{"formula": "conversion of adsorbed CH2C(O)CHC(CH2)O and adsorbed oxygen into adsorbed CH2C(O)CHC(CH)O and adsorbed OH on Rh(100)", "xc": "optB88-vdW//rev-vdW-DF2", "remark": "not checked against measurements", "ΔEr (each adsorbed species calculated separately) [eV]": 0.25}
{"formula": "amorphous In-Ga-Zn-O (In:Ga:Zn = 2:3:1)", "case": "12 Zn atoms, defect-free, quenched sample 3", "xc": "HSE06 on r2SCAN geometries", "remark": "such values missed their lab check; a learned potential made the glass", "average magnitude of the ⁶⁷Zn quadrupole coupling constant C_Q over all Zn atoms [MHz]": 22.9, "mean abs(C_Q) of ⁶⁷Zn (6 sites, Zn–O CN = 4) [MHz]": 22.1, "mean abs(C_Q) of ⁶⁷Zn (5 sites, Zn–O CN = 5) [MHz]": 18.8}
{"formula": "HfO2:(Ca,W) in the polar Pca2₁ phase, on 6.25% and 6.25% of cation sites respectively", "case": "stress-free, one quasi-random Hf28Ca2W2O64 cell, uniform polarization reversal through the tetragonal structure", "xc": "r2SCAN+rVV10", "VTS per cation [Å^3]": 33.49, "theoretical band gap (at the transition state) [eV]": 3.09}
{"formula": "amorphous Ta2O5", "case": "reaction Ta-O + HBr → Ta-Br + H-O of one molecule with one Ta-O bond, at one 2.01 Å bond picked for a low transition state, with the attacked Ta bonded to 5 O, and the leaving O to 3 Ta at angles of 100° and 141° to the bond", "xc": "r2SCAN+rVV10", "remark": "a learned potential made the glass; the attacked bond doesn't fully break", "theoretical zone-centre energy gap of the cell at the reaction's saddle point [eV]": 3.09, "theoretical supercell band gap at Γ in the product state [eV]": 2.92}
{"formula": "ceria (CeO2)", "sg": "Fm-3m", "case": "Pb on Ce's site, with the pure elements as reservoirs", "xc": "r2SCAN with HSE06 band edges", "remark": "not checked against measurements", "defect formation energy at mid-gap [eV]": 9.25, "stable charge state q at midgap EF [e]": 0.00}
{"formula": "wurtzite aluminium nitride", "sg": "P63mc, #186", "case": "scandium incorporated on the aluminum sublattice next to an aluminum vacancy defect, net spin 2 μB at charge +1 and 3 μB at charge 0, in a metastable form at charge 0", "xc": "HISS", "remark": "the spin is unsure; may be a broken-symmetry spin state; the pair isn't bound at some charges; such values missed their lab check", "relaxation energy in charge state +1, from the equilibrium geometry of charge state 0 [eV]": 0.79, "HR factor, q = +1, starting at the q = 0 geometry": 15, "effective phonon energy at charge +1, +1/0 configuration coordinate [meV]": 44, "relaxation energy in charge state 0, from the equilibrium geometry of charge state +1 [eV]": 0.61, "HR factor, q = 0, starting at the q = +1 geometry": 11, "effective phonon energy at charge 0, +1/0 configuration coordinate [meV]": 43}
{"formula": "clean Ir(111) surface", "case": "band of the torsion of CH3 bonded to N (mixed with the skeletal bend at Ti bonded to three Ir and three N; 5 modes per cell) at the reacting site after the step Ti(NMe2)4 → Ti(NMe2)3* + NMe2*, 1.0 nm² cell", "xc": "rev-vdW-DF2", "remark": "such values missed their lab check in r2SCAN+rVV10; the product may have lower forms", "intensity-weighted band centre (harmonic) [cm-1]": 324}
{"formula": "amorphous In-Ga-Zn-O (In:Ga:Zn = 2:1:2)", "case": "In atom (bonded to 6 O; 3.85 Å from the defect) at interstitial H (charge +1; as a hydroxyl; nearest metals Zn at 2.5 Å, In at 2.6 Å, In at 2.7 Å, Zn at 2.9 Å and In at 3.1 Å)", "xc": "r2SCAN", "remark": "not checked against measurements; a learned potential made the glass; without the cell's charged background, about 0.2 eV higher per unit of positive charge; with the core hole its sign may differ", "initial-state In 1s binding energy relative to the average for indium in the defect-free film [eV]": 0.06, "defect-induced initial-state shift in the In 1s binding energy of the same atom [eV]": -0.06}
{"formula": "O interstitial near the amorphous HfO2/amorphous InGaZn4O7 interface", "case": "4.3 Å into the amorphous HfO2 from interface 1, bonded to 2 Hf + 1 O at charge +2, bonded to 3 Hf at charge -2", "xc": "HSE06", "remark": "one site in one model; not converged with the cell's size; this method missed its lab check", "0/-2 CTL referenced to the VBM of amorphous InGaZn4O7 [eV]": 2.03, "(0/-2) charge transition level below the CBM of amorphous InGaZn4O7 [eV]": 0.45}
{"formula": "GeS2 glass", "case": "reaction Ge-S + HBr → Ge-Br + H-S of one molecule with one Ge-S bond, at one 2.27 Å bond picked as typical, with the attacked Ge bonded to 4 S, and the leaving S to 2 Ge at an angle of 82° to the bond, in the product", "xc": "r2SCAN+rVV10", "remark": "a learned potential made the glass", "Bader charge on Ge at the site of attack [e]": 1.39, "leaving S Bader charge [e]": -0.31, "QTAIM charge of the molecule's Br atom [e]": -0.44, "q_Bader(transferred H) [e]": -0.01}
{"formula": "monoclinic zirconium oxide", "sg": "P21/c, #14", "case": "selenium incorporated on the oxygen sublattice, on the 4e site with 3 Zr + 1 O neighbours at a mean 2.21 Å", "xc": "HSE06", "remark": "a further charge may be stable; a charge may not be stable", "lowest stable net charge [e]": -2}
{"formula": "2H-phase MoTe2 (P63/mmc) with 6.25% substitution of S for Te (dopant density 1.6×10²¹ cm⁻³)", "case": "bulk layered crystal, periodic array of neutral dopants, at the undoped r2SCAN+rVV10 lattice, no spin-orbit coupling", "xc": "HSE06 on r2SCAN+rVV10 geometries", "remark": "not checked against measurements; the conduction band edge is ill-defined", "energy of the lowest split conduction-band-edge level in the doped crystal relative to the undoped edge [eV]": -0.043, "unfolding weight of the lowest-energy CBM sublevel [%]": 40, "change in energy on doping of the second-lowest level arising from the conduction band edge splitting [eV]": 0.109, "spectral weight (split conduction band edge, 2nd-lowest level) [%]": 55}